DFT results

Task: estimate the r²SCAN+rVV10 result for tetragonal (P42/nmc) HfO2 with Er on 12.5% of the cation sites and compensating vacancies on 3.12% of the O sites (stress-free, one quasi-random Hf28Er4O62 cell) (remark: not checked against measurements; the tetragonal cell is distorted, and is tetragonal only on average).
Answer: shortest lattice parameter of the pseudocubic cell 5.099 Å, middle pseudocubic lattice parameter 5.102 Å and largest pseudocubic lattice parameter 5.121 Å

Task: estimate the PBEsol result for polar orthorhombic (Pca21) ZrO₂ with Si on 6.25% of the cation sites (in-plane lattice fixed to the polar phase's (111) plane at +1% biaxial strain, most stable orientation of this phase, one Zr₃₀Si₂O₆₄ special quasirandom structure) (remark: not checked against measurements; the best-oriented polar phase is strongly distorted).
Answer: shortest lattice parameter of the pseudocubic cell 5.051 Å, middle pseudocubic lattice parameter 5.070 Å and largest pseudocubic lattice parameter 5.283 Å

Task: estimate the PBEsol result for non-polar orthorhombic (Pbcn) Hf0.5Zr0.5O2 with Ce on 6.25% of the cation sites (clamped to the polar phase's (001) plane at -1% biaxial strain, in its own lowest orientation, one quasi-random Hf15Zr15Ce2O64 cell) (remark: not checked against measurements).
Answer: shortest lattice parameter of the pseudocubic cell 5.011 Å, middle pseudocubic lattice parameter 5.208 Å and largest pseudocubic lattice parameter 5.659 Å

Task: estimate the HSE06 result for vacancy-compensated P21/c HfO₂ with 6.25 cation% Y and 1.56% of the O sites empty (dopants filling adjacent cation layers in sequence, layer normal along c of the polar phase) (unstrained Hf₃₀Y₂O₆₃ supercell) (remark: not checked against measurements).
Answer: shortest lattice parameter of the pseudocubic cell 5.153 Å, middle pseudocubic lattice parameter 5.186 Å and largest pseudocubic lattice parameter 5.318 Å

Q: What does r2SCAN give for the tetragonal (P42/nmc) phase of ZrO₂ doped with Ca on 9.38% of cation sites, with 4.69% of the O sites vacant for charge compensation (zero stress, one Zr₂₉Ca₃O₆₁ special quasirandom structure (SQS)) (remark: not checked against measurements)?
A: The shortest lattice parameter of the pseudocubic cell is 5.117 Å, the middle pseudocubic lattice parameter is 5.137 Å and the largest pseudocubic lattice parameter is 5.172 Å.

Task: estimate the LDA result for carbon-doped Hf₀.₅Zr₀.₅O₂, antipolar orthorhombic phase (Pbca), dopant concentration 12.5% of cation sites (zero stress, one Hf₁₄Zr₁₄C₄O₆₄ special quasirandom structure (SQS)) (remark: not checked against measurements).
Answer: shortest lattice parameter of the pseudocubic cell 4.975 Å, middle pseudocubic lattice parameter 5.047 Å and largest pseudocubic lattice parameter 5.192 Å

Task: estimate the PBEsol result for tetragonal (P42/nmc) ZrO2 with Be on 3.12% of the cation sites and compensating vacancies on 1.56% of the O sites (clamped to the polar phase's (111) plane at 0% biaxial strain, in its own lowest orientation, one quasi-random Zr31BeO63 cell) (remark: not checked against measurements).
Answer: shortest lattice parameter of the pseudocubic cell 5.063 Å, middle pseudocubic lattice parameter 5.075 Å and largest pseudocubic lattice parameter 5.174 Å

Task: estimate the LDA result for (In, Ta) co-doped monoclinic ZrO₂ (P21/c) with 3.12% In and 3.12% Ta on the cation sites (zero stress, one Zr₃₀InTaO₆₄ special quasirandom structure (SQS)) (remark: not checked against measurements).
Answer: shortest lattice parameter of the pseudocubic cell 5.081 Å, middle pseudocubic lattice parameter 5.179 Å and largest pseudocubic lattice parameter 5.237 Å

Task: estimate the r²SCAN+rVV10 result for Mg-doped antipolar orthorhombic Pbca Hf₀.₅Zr₀.₅O₂ with 3.12% Mg on the cation sites and 1.56% charge-compensating O vacancies on the O sites (in-plane lattice fixed to the polar phase's (001) plane at +2% biaxial strain, most stable orientation of this phase, one Zr₁₆Hf₁₅MgO₆₃ special quasirandom structure) (remark: not checked against measurements).
Answer: shortest lattice parameter of the pseudocubic cell 4.940 Å, middle pseudocubic lattice parameter 5.139 Å and largest pseudocubic lattice parameter 5.346 Å

Task: estimate the HSE06 result for monoclinic (P21/c) ZrO2 with Ba on 9.38% of the cation sites and compensating vacancies on 4.69% of the O sites (stress-free, one quasi-random Zr29Ba3O61 cell) (remark: not checked against measurements).
Answer: shortest lattice parameter of the pseudocubic cell 5.181 Å, middle pseudocubic lattice parameter 5.278 Å and largest pseudocubic lattice parameter 5.365 Å

Task: estimate the PBEsol result for antipolar orthorhombic Hf₀.₅Zr₀.₅O₂ (Pbca) with 12.5 cat.% Gd, 6.25 cat.% Si and charge-compensating oxygen vacancies (3.12% of O sites) (zero stress, one Hf₁₃Zr₁₃Gd₄Si₂O₆₂ special quasirandom structure (SQS)) (remark: not checked against measurements).
Answer: shortest lattice parameter of the pseudocubic cell 5.068 Å, middle pseudocubic lattice parameter 5.103 Å and largest pseudocubic lattice parameter 5.201 Å

Task: estimate the r²SCAN+rVV10 result for monoclinic (P21/c) Hf0.5Zr0.5O2 with Dy on 18.8% of the cation sites and compensating vacancies on 4.69% of the O sites (stress-free, one quasi-random Hf13Zr13Dy6O61 cell) (remark: not checked against measurements).
Answer: shortest lattice parameter of the pseudocubic cell 5.189 Å, middle pseudocubic lattice parameter 5.221 Å and largest pseudocubic lattice parameter 5.329 Å

Task: estimate the r²SCAN+rVV10 result for monoclinic (P21/c) Hf₀.₅Zr₀.₅O₂ with La on 12.5% and Ge on 6.25% of cation sites and compensating vacancies on 3.12% of O sites (zero stress, one Hf₁₃Zr₁₃La₄Ge₂O₆₂ special quasirandom structure (SQS)) (remark: not checked against measurements).
Answer: shortest lattice parameter of the pseudocubic cell 5.165 Å, middle pseudocubic lattice parameter 5.208 Å and largest pseudocubic lattice parameter 5.320 Å

Task: estimate the HSE06 result for tetragonal (P42/nmc) Hf0.5Zr0.5O2 with Lu on 12.5% of the cation sites and Nb on 12.5% of the cation sites (stress-free, one quasi-random Hf12Zr12Lu4Nb4O64 cell) (remark: not checked against measurements).
Answer: shortest lattice parameter of the pseudocubic cell 5.085 Å, middle pseudocubic lattice parameter 5.100 Å and largest pseudocubic lattice parameter 5.190 Å

Q: What does LDA give for P21/c Hf₀.₅Zr₀.₅O₂ with 12.5% of the cations replaced by Sc, charge-balanced by O vacancies at 3.12% site concentration (in-plane lattice fixed to the polar phase's (111) plane at +2% biaxial strain, most stable orientation of this phase, one Hf₁₄Zr₁₄Sc₄O₆₂ special quasirandom structure) (remark: not checked against measurements)?
A: The shortest lattice parameter of the pseudocubic cell is 4.919 Å, the middle pseudocubic lattice parameter is 5.042 Å and the largest pseudocubic lattice parameter is 5.275 Å.

Task: estimate the r2SCAN result for (Y, Nb) co-doped monoclinic HfO₂ (P21/c) with 12.5% Y and 12.5% Nb on the cation sites (zero stress, one Hf₂₄Y₄Nb₄O₆₄ special quasirandom structure (SQS)) (remark: not checked against measurements).
Answer: shortest lattice parameter of the pseudocubic cell 5.134 Å, middle pseudocubic lattice parameter 5.204 Å and largest pseudocubic lattice parameter 5.316 Å

Task: estimate the LDA result for tetragonal (P42/nmc) ZrO2 with La on 18.8% of the cation sites and compensating vacancies on 4.69% of the O sites (stress-free, one quasi-random Zr26La6O61 cell) (remark: not checked against measurements; the tetragonal cell is distorted, and is tetragonal only on average; nearer to cubic than to tetragonal).
Answer: shortest lattice parameter of the pseudocubic cell 5.143 Å, middle pseudocubic lattice parameter 5.152 Å and largest pseudocubic lattice parameter 5.167 Å

Task: estimate the r2SCAN result for scandium and niobium co-doped Hf₀.₅Zr₀.₅O₂, antipolar orthorhombic phase (Pbca), at 12.5% and 12.5% of cation sites, respectively (zero stress, one Hf₁₂Zr₁₂Sc₄Nb₄O₆₄ special quasirandom structure (SQS)) (remark: not checked against measurements).
Answer: shortest lattice parameter of the pseudocubic cell 4.996 Å, middle pseudocubic lattice parameter 5.060 Å and largest pseudocubic lattice parameter 5.224 Å

Task: estimate the LDA result for t-phase Hf₀.₅Zr₀.₅O₂ (space group P42/nmc) (in-plane lattice fixed to the polar phase's (011) plane at 0% biaxial strain, most stable orientation of this phase, one Hf₁₆Zr₁₆O₆₄ special quasirandom structure) (remark: not checked against measurements).
Answer: shortest lattice parameter of the pseudocubic cell 5.007 Å, middle pseudocubic lattice parameter 5.007 Å and largest pseudocubic lattice parameter 5.198 Å

Task: estimate the LDA result for the tetragonal (P42/nmc) phase of ZrO₂ doped with Zn on 3.12% of cation sites, with 1.56% of the O sites vacant for charge compensation (in-plane lattice fixed to the polar phase's (001) plane at -2% biaxial strain, most stable orientation of this phase, one Zr₃₁ZnO₆₃ special quasirandom structure) (remark: not checked against measurements).
Answer: shortest lattice parameter of the pseudocubic cell 4.913 Å, middle pseudocubic lattice parameter 5.101 Å and largest pseudocubic lattice parameter 5.122 Å

Q: What does r²SCAN+rVV10 give for P21/c Hf₀.₅Zr₀.₅O₂ with 6.25% of the cations replaced by Ba, charge-balanced by O vacancies at 3.12% site concentration (zero stress, one Hf₁₅Zr₁₅Ba₂O₆₂ special quasirandom structure (SQS)) (remark: not checked against measurements)?
A: The shortest lattice parameter of the pseudocubic cell is 5.091 Å, the middle pseudocubic lattice parameter is 5.270 Å and the largest pseudocubic lattice parameter is 5.282 Å.

Q: What does r2SCAN give for monoclinic (P21/c) ZrO2 with Al on 6.25% of the cation sites, Sc on 6.25% of the cation sites and compensating vacancies on 3.12% of the O sites (stress-free, one quasi-random Zr28Al2Sc2O62 cell) (remark: not checked against measurements)?
A: The shortest lattice parameter of the pseudocubic cell is 5.157 Å, the middle pseudocubic lattice parameter is 5.179 Å and the largest pseudocubic lattice parameter is 5.300 Å.

Task: estimate the r²SCAN+rVV10 result for monoclinic (P21/c) Hf0.5Zr0.5O2 with Ge on 6.25% of the cation sites (clamped to the polar phase's (001) plane at -3% biaxial strain, in its own lowest orientation, one quasi-random Hf15Zr15Ge2O64 cell) (remark: not checked against measurements).
Answer: shortest lattice parameter of the pseudocubic cell 4.867 Å, middle pseudocubic lattice parameter 5.119 Å and largest pseudocubic lattice parameter 5.395 Å

Task: estimate the PBEsol result for the orthorhombic antipolar polymorph of HfO₂ with Pbca symmetry (polar-phase (011) in-plane lattice, ε_∥ = +2%, this phase in its lowest-energy epitaxial orientation) (remark: not checked against measurements).
Answer: shortest lattice parameter of the pseudocubic cell 4.995 Å, middle pseudocubic lattice parameter 5.064 Å and largest pseudocubic lattice parameter 5.333 Å